First-principles data

TiNiGe (space group No. 189) by SOGGA -> formation energy -0.8 eV atom⁻¹
Ti₂AuB₂ (space group No. 65) by rev-vdW-DF2 (remark: doubtful: it includes the strain energy of another functional's geometry) -> formation energy -0.8 eV atom⁻¹
Ca2Cu3 (space group Immm) by optB88-vdW (remark: doubtful: it includes the strain energy of another functional's geometry) -> formation energy -0.2 eV atom⁻¹
CaZnBr₂ (space group No. 166) by PET-OMAD-S (machine-learned potential) -> formation energy -1.3 eV atom⁻¹